| Formula | Space group | System | Method | Remark | Result |
|---|---|---|---|---|---|
| Mo2Al | P63/mmc | - | DFT-PBEsol | without LO-TO splitting | maximum zone-center phonon frequency (no LO-TO splitting) 391 cm-1 |
| AgBa2AsO6 | No. 87 | - | N12 | - | formation energy -1.60 eV per atom |
| ordered GaSe0.5S0.5 | No. 156 | uniaxially strained by +1.5% along [1-100] | vdW-DF2 | - | energy difference ΔE with respect to the unstrained lattice 1.222 meV atom⁻¹; stress along the uniaxial loading direction (positive for tension) 1.044 GPa |
| lead cadmium tin antimonide (PbCdSn2Sb4) | No. 82 | +0.8% (001) biaxial strain | DFT-r2SCAN | - | strain perpendicular to the (001) plane -1.261 % |
| ordered Mg0.75Zn0.25O | No. 121 | - | PET-MAD-S 1.6 (machine-learned potential) | - | lattice thermal conductivity (κxx + κyy + κzz)/3 at 300 K 31.66 W/mK; in-plane (⊥ c) lattice thermal conductivity at 300 K 32.56 W/mK; lattice thermal conductivity κL along c at 300 K 29.86 W/mK; direction-averaged lattice contribution to the thermal conductivity at 300 K with every element isotopically pure 33.93 W/mK |
| rhombohedral BaBiO3 | R-3 | +3.38% shear strain between [1-100] and [0001] | DFT-PBEsol | doubtful: the gap is so narrow that the bands may be crossed or inverted | calculated bandgap 0.06 eV |
| Zn4TaNbN6 | C2 | - | HISS | - | electron effective mass 0.70 m_0 |
| Mg2Cd2STe3 | Cm | - | WC | - | hole effective mass mh* harmonically averaged over directions 0.332 m_0; Voigt–Reuss–Hill shear modulus 12.61 GPa; Young's modulus (Voigt–Reuss–Hill average) 34.60 GPa; isotropic Poisson ratio (VRH) 0.372; longitudinal acoustic velocity (polycrystalline average) 3.658 km/s |
| Ta-Nb-Mn compound TaNb2Mn | No. 71 | - | TM | - | formation energy -0.06 eV per atom |
| copper aluminum silicide (CuAl2Si) | No. 194 | - | WC | - | density of states within about 0.2 eV of the Fermi energy 0.405 states/eV per atom |
| rubidium lithium mercury fluoride (RbLiHgF6) | No. 149 | - | vdW-DF-C09 | - | bulk modulus B 29 GPa |
| calcium lanthanum palladium antimonide (CaLaPd2Sb2) | No. 164 | keeping the BaLaPd2Sb2 lattice | DFT-r2SCAN | - | lowest ω_opt(Γ) (< 0 if imaginary) 36.84 cm-1 |